DFT results

* amorphous SiO2 surface with 4.1 OH groups per nm², band of the symmetric C-H stretch of CH3 bonded to Si (2 modes per cell) at the reacting site after the step O-H* + O-SiMe2(NMe2)* → (O)2SiMe2* + HNMe2 (earlier: SiMe2(NMe2)2 binds at O-H and loses NMe2 as HNMe2), 1.5 nm² cell: rev-vdW-DF2 (remark: such values missed their lab check in r2SCAN+rVV10; one small patch, and a learned potential made the glass; the product may have lower forms) harmonic wavenumber (intensity-weighted mean) 2947 cm-1
* clean, 2×1-reconstructed (001) face of silicon, band of the bend of GeH bonded to three Si (2 modes per cell) at the reacting site after the step GeH4(g) → GeH3* + H* (at neighbouring atoms of two dimers in one row (bare Ge and bare Ge)), 2.4 nm² cell: rev-vdW-DF2 (remark: the product may have lower forms) harmonic wavenumber (intensity-weighted mean) 544 cm-1